Calculated properties

Sn2Cu3Ni3 [Pm, #6] (-1% uniaxial strain along [100]) was studied in PET-MAD-S 1.6 (machine-learned potential), where its volume equals 13.1 Å³ per atom.

Within DFT (PBE), PdPtTe2Se2 [Pm, #6] (at 0.5 GPa) is found to have a density of states within about 0.2 eV of the Fermi level of 0.417 states/eV per atom.

Within DFT (PBEsol), ordered Mg2Cd0.5Zn0.5As2 [Pm, #6] (-0.5% biaxial strain in the (100) plane) is found to have a hole mass (harmonic mean over directions) of 0.266 m_e, an energy relative to the unstrained cell of 0.377 meV/atom and a mean in-plane stress, positive in tension of -0.517 GPa.

Cd2AsBr [R-3m, #166] was studied in MACE-MPA-0 (machine-learned potential), where its energy of formation equals -0.36 eV per atom.

layered MnLi2O3 [C2/m, #12] was studied in PBE+U, where its net moment equals 0.00 μB per atom.

Si-II was studied in DFT (PBE), where its density of states within about 0.2 eV of the Fermi level equals 0.360 states/eV per atom and its mean Fermi velocity equals 12.46 10⁵ m/s.

Within r²SCAN+rVV10, HfSi2C3 [P3m1] is found to have a volume of 11.4 Å³ per atom.

Within vdW-DF-cx, Ge2Au2Te5 [P-3m1] (P-3m1 order with 29% unlike pairs) is found to have a density of states within about 0.4 eV of the Fermi level of 0.468 states/eV per atom.

BiLiO3 [R3c, #161] was studied in DFT (PBE) (remark: doubtful: it includes the strain energy of another functional's geometry), where its energy of formation equals -1.14 eV per atom.

Within DFT (LDA), Cs4TiSnCl12 [P4/mmm] (at 2 GPa) (remark: doubtful) is found to have a hole mass (harmonic mean over directions) of 1.235 m_e.

ordered Ta0.4Nb0.6C [Immm, #71] (on the lattice of Ta2Nb3N5) was studied in DFT (r2SCAN), where its calculated band gap equals 0.00 eV.

GdLaO3 [P3m1] was studied in SevenNet-0 (machine-learned potential), where its bulk modulus equals 117 GPa.